Simulation summary

Compound; Symmetry; Theory; Remark; Result
Li2Al2W3TeO16; P1; r²SCAN; -; average volume per atom 10.2 A^3/atom
Pd2ZnPb2; Cmce; r²SCAN+rVV10; -; net spin moment 0.00 μB per atom
Sc3Hf4N8; C2/m, no. 12; r²SCAN; -; average volume per atom 12.1 A^3/atom
K2Mo3S4; R-3; r²SCAN; -; ΔE_f -0.96 eV/atom
Mg3Hg(SO4)4; P-4m2, no. 115; r²SCAN; -; bulk modulus 87 GPa
ScAl19As20; P-4, no. 81; r²SCAN; -; average volume per atom 23.1 A^3/atom
MgHf2ZnAl8; Imm2, no. 44; r²SCAN; -; net spin moment 0.00 μB per atom
orthorhombic CaZrO3; Pnma; evGW0; -; theoretical band gap E_g 6.58 eV
monoclinic Gd2MoO6; -; r²SCAN+rVV10; the magnetic order is undecided; net spin moment 0.00 μB per atom
Hf2TaC3; P-3m1, no. 164; r²SCAN; -; average volume per atom 12.0 A^3/atom
Lu2Mo3O12; C2/c; HSE; -; theoretical band gap E_g 4.54 eV
stannite Cu2CdSiTe4; I-42m, no. 121; r²SCAN+rVV10; -; average volume per atom 27.6 A^3/atom
Hf2Zn2GeSi (0 1 2); Pmn21, no. 31; r²SCAN; -; surface energy per unit area 1.51 J m⁻²
NiGa2O4; P4122; r²SCAN+U; -; average volume per atom 10.1 A^3/atom
NiPd3Si4; Pm; r²SCAN; -; ΔE_f -0.48 eV/atom
vanadium tetrafluoride (VF4); P21/c, no. 14; r²SCAN+U+rVV10; -; "max. atomic moment 0.75 μB; net magnetization 0.00 T; ferromagnetic stabilization energy relative to the lowest competing magnetic order -6 meV per magnetic atom"
Hg3SeS2; Cc, no. 9; r²SCAN+rVV10; -; ΔE_f -0.21 eV/atom
SnTe8; P3121, no. 152; r²SCAN+rVV10; -; average volume per atom 31.8 A^3/atom
Ac5Sc2Nb3Te5; I4/mmm, no. 139; r²SCAN+rVV10; -; ΔE_f -1.11 eV/atom
Li2PtSi3; P63/mmc, no. 194; r²SCAN; -; ΔE_f -0.53 eV/atom
MnNb35N18; P1; r²SCAN; -; "mass density 8.14 g/cm3; E_hull (compound itself excluded from the hull) 26 meV/atom; cohesive energy 6.84 eV/atom; density of states at the Fermi level 0.40 per eV per atom"
Cs2PtSn3; P-62m, no. 189; r²SCAN+rVV10; -; bulk modulus 19 GPa
CaAl2ThO6; Pmn21, no. 31; HSE; -; theoretical band gap E_g 6.86 eV
silicon mononitride (SiN); Cmc21, no. 36; r²SCAN; -; average volume per atom 12.6 A^3/atom